Simulation summary

* CaAuRuSi2 (I-4m2): r2SCAN-L density of electronic states g(E) within roughly 0.2 eV on either side of the Fermi level 0.527 states/eV per atom
* HfAuCu4 (F-43m), +2% biaxial strain in the (001) plane, other dimensions held: GGA-PBEsol density of electronic states g(E) within roughly 0.2 eV on either side of the Fermi level 0.528 states/eV per atom, E(ε) − E(0) 12.74 meV per atom, mean in-plane stress (negative in compression) 7.167 GPa
* PbHg2SeTe2 (P3m1): HSE density of electronic states g(E) within roughly 0.2 eV on either side of the Fermi level 0.205 states/eV per atom
* In2Au3As5 (R3m), lattice parameters set to In2Au3Sb5 values: HSE density of electronic states g(E) within roughly 0.2 eV on either side of the Fermi level 0.565 states/eV per atom